DFT results

Calculations on bulk BAs (F-43m) in which Cd substitutes for 3.12% of the B (N_Cd = 1.1×10²¹ cm⁻³) (periodically repeated neutral dopants, lattice constants fixed at the undoped r2SCAN values) with r²SCAN (remark: the same calculation in HSE06 missed its lab check) yield a relative SOC shift of the hole optical mass in the pristine crystal under equivalent rigid-band hole doping of 10 %.
Calculations on bulk BAs (F-43m) in which C substitutes for 6.25% of the As (N_C = 2.3×10²¹ cm⁻³) (periodically repeated neutral dopants, lattice constants fixed at the undoped r2SCAN values) with r²SCAN (remark: the same calculation in HSE06 missed its lab check) yield a relative SOC shift of the hole optical mass in the pristine crystal under equivalent rigid-band hole doping of 6 %.
Calculations on Al_Cd-doped wurtzite CdS (P63mc, 1.39% of Cd sites, 2.8×10²⁰ cm⁻³) (r2SCAN+rVV10-optimized lattice of the undoped material, ordered uncharged dopants) with r²SCAN (remark: the same calculation in HSE06 missed its lab check) yield a Δm*_opt/m*_opt due to SOC (rigid-band undoped host, same electron count) of 0.0 %.
Calculations on heavily doped BP (F-43m) with 1.56% substitution of B by Si ([Si] = 6.7×10²⁰ cm⁻³) (periodically repeated neutral dopants, lattice constants fixed at the undoped r2SCAN values) with r²SCAN (remark: the same calculation in HSE06 missed its lab check) yield a Δm*_opt/m*_opt due to SOC (rigid-band undoped host, same electron count) of 0.0 %.
Calculations on Al_Zn-doped MgZnO2 (Pmc21) at 6.25% site fraction, 1.3×10²¹ Al/cm³ (atomically ordered alloy, neutral dopants on a regular lattice, r2SCAN cell of the dopant-free crystal) with r²SCAN (remark: the same calculation in HSE06 missed its lab check) yield a Δm*_opt/m*_opt due to SOC (rigid-band undoped host, same electron count) of 0.0 %.
Calculations on N-doped 2H-WS2 (P63/mmc) with 1% of S sites substituted (3.7×10²⁰ cm⁻³) (bulk layered material, neutral dopants in a periodic supercell, r2SCAN+rVV10 lattice constants of the pristine host) with r²SCAN on r²SCAN+rVV10 geometries (remark: the same calculation in HSE06 missed its lab check) yield a relative SOC shift of the hole optical mass in the pristine crystal under equivalent rigid-band hole doping of 0.0 %.
Calculations on the P-4m2 phase of Si3Ge in which thallium substitutes for 4.17% of the silicon atoms (1.5×10²¹ dopants per cm³) (ordered (non-random) alloy, ordered array of neutral dopants, site adjacent to 2 Si and 2 Ge atoms, undoped-host r2SCAN cell, site point group C2v) with r²SCAN (remark: the same calculation in HSE06 missed its lab check; another form is close in energy, and other methods may prefer it) yield a relative SOC shift of the hole optical mass in the pristine crystal under equivalent rigid-band hole doping of 2 %.
With r²SCAN, we obtain for rutile GeO2 (P42/mnm) with Ta on 6.25% of the Ge sites (2.2×10²¹ cm⁻³) (periodic array of neutral dopants, at the undoped r2SCAN lattice) (remark: the same calculation in HSE06 missed its lab check; dopant states pin the Fermi level, so the carrier count is an estimate) a Δm*_opt/m*_opt due to SOC (rigid-band undoped host, same electron count) of 0.0 %.
Calculations on P-3m1 HfS2 doped with 6.2×10^20 cm^-3 Cl on S sites (2.08% substitution) (bulk layered material, neutral dopants in a periodic supercell, r2SCAN+rVV10 lattice constants of the pristine host) with r²SCAN on r²SCAN+rVV10 geometries (remark: the same calculation in HSE06 missed its lab check) yield a Δm*_opt/m*_opt due to SOC (rigid-band undoped host, same electron count) of 0.0 %.
With r²SCAN, we obtain for GaAlAs2 (P-4m2) with Zn on 6.25% of the Ga sites (6.8×10²⁰ cm⁻³) (ordered alloy, periodic array of neutral dopants, at the undoped r2SCAN lattice) (remark: the same calculation in HSE06 missed its lab check) a relative SOC shift of the hole optical mass in the pristine crystal under equivalent rigid-band hole doping of 23 %.